Crystal, Space group, Functional, Debye temperature from elastic wave velocities [K]
Zr2CuGe, P4/mmm, GGA-PBEsol, 272.2
tetragonal CaSr₃S₄, "P4/mmm, No. 123", GGA-PBEsol, 357.9
tetragonal Ta₂Pb, "I4/mmm, No. 139", HSE, 283.8
monoclinic NaSr₂AcSe₄, "P2/m, No. 10", MACE-MPA-0 (machine-learned potential), 235.7
CoNi2RhAl4, Pmmm, HSE, 541.1
rhombohedral LaCuGa₂, "R3̄m, No. 166", HSE, 315.0
monoclinic Zn₂PbSeS₃, "Cm, No. 8", GGA-PBEsol, 227.6
In4PAs3, Pm, GGA-PBEsol, 244.9
orthorhombic K₂PbBi₂, "Ibam, No. 72", PET-MAD-S 1.6 (machine-learned potential), 104.5
triclinic BaAg₂HfSe₃S, "P1, No. 1", GGA-PBEsol, 161.8
BaSr3Hg4In4, Pm, GGA-PBEsol, 182.7
rhombohedral MgHg₂ZnS₄, "R3m, No. 160", HISS, 234.8